crystal	system	functional	remark	result
amorphous In-Zn oxide (In:Zn = 1:5)	O atom (neighbours Zn at 1.91 Å (which has 3 O), Zn at 1.98 Å (4 O), Zn at 2.05 Å (4 O), In at 2.27 Å (5 O); 1.65 Å from the defect) at an O vacancy (charge +2; the missing O was bonded to 4 Zn; nearest metals Zn at 1.9 Å, Zn at 2.2 Å, Zn at 2.5 Å, Zn at 2.5 Å and Zn at 3.3 Å)	DFT (r2SCAN)	such values missed their lab check; a learned potential made the glass; the sign means little, as η is near 1	quadrupole coupling C_Q of ¹⁷O 1.88 MHz; field-gradient asymmetry η 0.97
hydrogen-terminated silicon (110) with one Si-H bond per top-layer atom	etch step H2O2(g) → H2O (near the surface, with no covalent bond to it) + O (on the site's own Si and its neighbour Si), with the surface's Si-Si (the named bond) parted (the first reaction of H2O2 near the Si-Si chain bond of (*Si)(*SiH)Si(OH)2; once the site has reacted with 1 H2O), 1.25 nm² cell	HSE06-D3(BJ)//r²SCAN+rVV10 with a ωB97M-V cluster correction	not checked against measurements	adsorption energy before reaction (negative if bound) -0.52 eV; reaction energy (from the separated reactants to the product) -5.72 eV
exchange reaction GeCl$_{4}$(g) + BBr$_{3}$(g) → GeBrCl$_{3}$(g) + BBr$_{2}$Cl(g)	-	transition-state theory with Eckart tunneling on PW6B95-D3(BJ)//ωB97X-D3(BJ)	not checked against measurements	log10 of the rate constant in cm³ molecule⁻¹ s⁻¹ (100 °C, high-pressure limit) -29.0; log10 of the rate constant in cm³ molecule⁻¹ s⁻¹ (200 °C, high-pressure limit) -26.0; log10 of the rate constant in cm³ molecule⁻¹ s⁻¹ (300 °C, high-pressure limit) -24.1; log10 of the rate constant in cm³ molecule⁻¹ s⁻¹ (400 °C, high-pressure limit) -22.6
the reaction CH3CH2I* → CH2CH2I* + H* on Ir(111) precovered with 1.9 (EtCp) per nm²	1.61 nm² cell	r²SCAN+rVV10//rev-vdW-DF2	the same calculation in rev-vdW-DF2 missed its lab check on clean surfaces' barriers; any barrier to entering the layer is left out; further bonds break past the saddle	energy of the transition state relative to the gas-phase reactant -0.79 eV
amorphous ternary oxide containing indium and gallium in a mole ratio of 1 to 1	O atom (neighbours Ga at 2.00 Å (which has 6 O), Ga at 2.01 Å (5 O), In at 2.09 Å (4 O), In at 2.36 Å (6 O)), defect-free, quenched sample 6, 1 eV broadening, energy scale calibrated to ZnO's measured peak	r²SCAN with a full core hole	such values missed their lab check; a learned potential made the glass	onset of the O K-edge absorption (where the cross-section reaches 0.25 Mb) 531.80 eV; centroid of the O K-edge absorption (over 528 to 548 eV) 538.34 eV; peak energy of the O K-edge absorption (1st of 2 peaks) 534.4 eV; peak energy of the O K-edge absorption (2nd of 2 peaks) 538.2 eV
adsorbate-free Ta(110)	reaction C5H5* + H* → CpH (ligand's removal by adsorbed hydrogen; following CpH → C5H5* + H*), 1.23 nm² cell	RPBE//r²SCAN+rVV10	not checked against measurements	reaction energy (to the separated products) 2.53 eV; reaction energy (to the adsorbed products, before desorption) 0.90 eV; desorption energy of the gaseous product 1.63 eV
amorphous In-Ga-Zn-O (In:Ga:Zn = 1:4:1)	Zn atom (bonded to 4 O; 3.64 Å from the defect) at an O vacancy (charge 0; the missing O was bonded to 2 Ga and 1 Zn; nearest metals Ga at 1.5 Å, Ga at 1.6 Å, Zn at 2.2 Å, Zn at 3.6 Å and Zn at 3.6 Å)	DFT (r2SCAN)	not checked against measurements; a learned potential made the glass; with the core hole its sign may differ	initial-state Zn 1s binding-energy shift (relative to its element's mean in the defect-free film) 0.23 eV; initial-state Zn 1s binding-energy shift (relative to the same atom without the defect) 0.01 eV
polar orthorhombic (Pca21) Hf0.5Zr0.5O2 with Sr on 6.25% of the cation sites and Nb on 12.5% of the cation sites	stress-free, one quasi-random Hf13Zr13Nb4Sr2O64 cell, single domain, axis 1 the long one and 3 along the polarization as counted from fluorite	r²SCAN+rVV10	not checked against measurements	elastic constant C44 79 GPa; elastic constant C55 73 GPa; elastic constant C66 107 GPa